Computed values

PBEsol + Landauer transport gives N interstitial at the asymmetric Σ75 (3 -4 0)/(2 -11 10) grain boundary in fcc Cu (misorientation 52.2°) (rank 64 among 90 sites, lowest MLIP energy first, solute density 1.04 nm⁻²) (remark: the same calculation in r2SCAN missed its lab check on pure metals' clean boundaries) an impurity-induced excess boundary resistance (resistance × area) of 0.145 fΩ m², a specific resistance (resistance × area) of 0.340 fΩ m², an electron reflection coefficient R (mean) of 28.4 % and a Landauer conductance divided by cross-sectional area of 0.8365 ×10¹⁵ S/m².

PBEsol + Landauer transport gives the [1-10]-axis Σ11 (113) symmetric tilt CSL boundary with tungsten solute atoms in body-centred cubic molybdenum (substituted for Mo, areal solute concentration 3.04 atoms/nm²) (remark: the same calculation in r2SCAN missed its lab check on pure metals' clean boundaries; the solute hardly binds there; the solute's site lies off the boundary plane; may not be converged) an impurity-induced excess boundary resistance (resistance × area) of 0.014 fΩ m², a specific resistance (resistance × area) of 0.830 fΩ m², an electron reflection coefficient R (mean) of 51.1 % and a Landauer conductance divided by cross-sectional area of 0.6153 ×10¹⁵ S/m².

PBEsol + Landauer transport predicts that Mg substituting for Ni at the Σ5 (310)[001] symmetric tilt grain boundary in CsCl-type NiAl (1.29 solute atoms per nm²) (remark: the same calculation in r2SCAN missed its lab check on pure metals' clean boundaries; may not be converged) has an impurity-induced excess boundary resistance (resistance × area) of 0.083 fΩ m², a specific resistance (resistance × area) of 0.639 fΩ m², an electron reflection coefficient R (mean) of 39.1 % and a Landauer conductance divided by cross-sectional area of 0.6126 ×10¹⁵ S/m².

r2SCAN + Landauer transport predicts that Zn guest atoms at the symmetric (10-11)[1-210] tilt boundary of hcp Ru (substituted for Ru, areal solute concentration 7.6 atoms/nm²) (remark: this method missed its lab check on pure metals' clean boundaries; may not be converged) has an impurity-induced excess boundary resistance (resistance × area) of 0.196 fΩ m², a specific resistance (resistance × area) of 0.481 fΩ m², an electron reflection coefficient R (mean) of 43.8 % and a Landauer conductance divided by cross-sectional area of 0.9116 ×10¹⁵ S/m².

LAK + Landauer transport predicts that the CsCl-type RuAl Σ3 (111)[1-10] symmetric tilt boundary with interstitial H (solute concentration per unit boundary area: 3.24 nm⁻²) (remark: the same calculation in r2SCAN missed its lab check on pure metals' clean boundaries; may not be converged) has an impurity-induced excess boundary resistance (resistance × area) of 0.070 fΩ m², a specific resistance (resistance × area) of 1.60 fΩ m², an electron reflection coefficient R (mean) of 69.0 % and a Landauer conductance divided by cross-sectional area of 0.4307 ×10¹⁵ S/m².

r2SCAN + Landauer transport predicts that interstitial O impurity at an asymmetric Σ27 grain boundary in fcc Rh, (1 -4 1)/(-11 -4 5), misorientation 35.4° (rank 1 among 146 sites, lowest MLIP energy first, solute density 1.09 nm⁻²) (remark: this method missed its lab check on pure metals' clean boundaries) has an impurity-induced excess boundary resistance (resistance × area) of -0.006 fΩ m², a specific resistance (resistance × area) of 0.440 fΩ m², a 1 − T̄ for electrons incident from the (1 -4 1) grain (T̄ = mean transmission probability) of 51.0 %, a 1 − T̄ for electrons incident from the (-11 -4 5) grain (T̄ = mean transmission probability) of 50.7 % and a Landauer conductance divided by cross-sectional area of 1.157 ×10¹⁵ S/m².